[r²SCAN] VRuGa (I4mm, #107): a-axis lattice constant = 3.015 Å, cell parameter along the c axis = 8.917 Å, theoretical density = 9.088 g/cm3, average nearest-neighbor distance ⟨dNN⟩ = 2.558 Å, minimum nearest-neighbour distance = 2.521 Å
[HSE] CsRbZn2P2 (P-3m1), (11-20) surface, 8.1 Å film: calculated band gap = 1.98 eV